wurtzite gallium(III) nitride, complex of a B atom occupying a Ga lattice site and an interstitial Li atom, charge +1, atom: B with 4 N at 1.58 to 1.78 Å and 1 Li at 2.11 Å, part of the defect
functional: PBEsol ΔSCF on r²SCAN geometries
remark: such values missed their lab check, which had only other elements
B 1s core-level binding energy shift relative to substitutional B on the Ga site in charge state 0: 0.57 eV

wurtzite aluminum nitride, complex of a B atom occupying an Al lattice site and a Ga atom occupying an Al lattice site, charge 0, atom: B with 4 N at 1.66 to 1.69 Å, part of the defect
functional: HSE06 ΔSCF on r²SCAN geometries
remark: such values missed their lab check, which had only other elements
B 1s core-level binding energy shift relative to substitutional B on the Al site in charge state 0: -0.02 eV